Crystal	Space group	Case	Method	Remark	Calculated bandgap energy [eV]
La2CoNiSe6	R-3	-	v2-sregTM	-	0.00
NaLuRuH6	F-43m	-	DD-RSH-CAM+SOC	-	5.03
In4Sb3P	P-43m	-	hybrid DFT (HSE06)	-	0.35
TlCuS	P4/nmm	on the lattice of TlCuSe	MS2	-	0.49
Be2Pb2P3Sb	C2	in the unit cell of Be2Sn2P3Sb	HISS+SOC	doubtful	0.30
InGa6As5Sb2	Imm2	at 1.5 GPa	DFT (r2SCAN)	-	0.28
Ti2MoPt	Fm-3m	on the lattice of Hf2MoPt	TM	-	0.00
LaLuZrGa2	I-4m2	at 4 GPa	AM05	-	0.00
In2GaAl2N5	I-4m2	-	TASK	-	1.97
Sn7Se2Te5	C2/m	[100]–[010] shear strain: +4.5%	DFT (r2SCAN)	-	0.00
MgBeZn2S4	R3m	-	r2SCAN0	-	4.93
Ba2HfOS3	Immm	-	DD-PBE0	-	2.90